DFT results

rhombohedral SnGeTe₂ [#166], +4.5% shear deformation between [11̄00] and [0001]
functional: PET-OMAD-S (machine-learned potential)
energy relative to the unstrained structure: 8.985 meV per atom
σ_shear: 2.287 GPa

rhombohedral SnGeSeTe [#160], +2.25% shear deformation between [0001] and [11̄00]
functional: PET-OMat-S (machine-learned potential)
energy relative to the unstrained structure: 0.967 meV per atom
σ_shear: 0.482 GPa

monoclinic Sr₄RhTaO₈ [#12], +4.5% shear deformation between [100] and [010]
functional: SevenNet-0 (machine-learned potential)
energy relative to the unstrained structure: 4.359 meV per atom
σ_shear: 2.127 GPa

orthorhombic Zr₃GeO₈ [#47], uniaxial strain ε = +3% along [010]
functional: PET-MAD-S 1.6+D3(BJ) (machine-learned potential)
energy relative to the unstrained structure: 11.58 meV per atom
axial stress under uniaxial loading (tensile positive): 10.07 GPa

tetragonal Al₂Cu [#139], uniaxial strain ε = +1% along [100]
functional: PET-MAD-S 1.6 (machine-learned potential)
energy relative to the unstrained structure: 0.512 meV per atom
axial stress under uniaxial loading (tensile positive): 1.127 GPa

trigonal Ga₃N₂Sb [#156], biaxially strained by +2.25% in the (0001) plane, cell otherwise fixed
functional: r2SCAN+rVV10
energy relative to the unstrained structure: 13.43 meV per atom
average in-plane normal stress (+ tensile, − compressive): 5.622 GPa

LiBiO2 [P4mm], +4.5% biaxial strain in the (100) plane, other dimensions held
functional: r2SCAN+D4
energy relative to the unstrained structure: 13.91 meV per atom
average in-plane normal stress (+ tensile, − compressive): 3.465 GPa

tetragonal Mo₂N, +2% (001) biaxial strain
functional: MACE-MPA-0 (machine-learned potential)
energy relative to the unstrained structure: 13.60 meV per atom
average in-plane normal stress (+ tensile, − compressive): 7.980 GPa

rhombohedral MnSe [#166], -0.75% (0001) biaxial strain
functional: PET-OMat-S (machine-learned potential)
energy relative to the unstrained structure: 0.681 meV per atom
average in-plane normal stress (+ tensile, − compressive): -0.717 GPa

tetragonal In₂PAs [#122], uniaxial [001] strain of +1.5%, laterally clamped
functional: DFT-LDA
energy relative to the unstrained structure: 1.611 meV per atom
axial stress under uniaxial loading (tensile positive): 1.312 GPa

rhombohedral ScGaAl₂O₆ [#146], +1.2% (101̄0) biaxial strain
functional: CHGNet 0.3.0 (machine-learned potential)
energy relative to the unstrained structure: 2.547 meV per atom
average in-plane normal stress (+ tensile, − compressive): 3.307 GPa

monoclinic W₄Se₇S [#8], -2% (001) biaxial strain
functional: PET-OMAD-S+D3(BJ) (machine-learned potential)
energy relative to the unstrained structure: 8.077 meV per atom
average in-plane normal stress (+ tensile, − compressive): -3.758 GPa